Simulation summary

HSE06 on r2SCAN geometries run on InGaZnO₄ quenched into the amorphous state at 270 K ps⁻¹, O atom (bonded to 1 In and 2 Ga; 3.39 Å from the defect) at an O vacancy holding one H (charge +1; as H on metal; the missing O was bonded to 1 In, 1 Ga and 2 Zn; nearest metals Ga at 1.9 Å, Zn at 2.0 Å, In at 2.1 Å, Zn at 2.6 Å and Ga at 3.5 Å) (remark: such values missed their lab check; a learned potential made the glass) finished: C_Q (e²qQ/h) of ¹⁷O = 5.20 MHz